tetragonal Y4SiSe3 (space group I4/mmm, #139), (100) surface plane, d_slab = 11.4 Å by hybrid DFT (HSE06) => DOS within ~0.2 eV of E_F 0.273 states/eV per atom
CrSbSe (space group P213), (001) surface, 9.4 Å film by hybrid DFT (HSE06) => calculated E_g 0.46 eV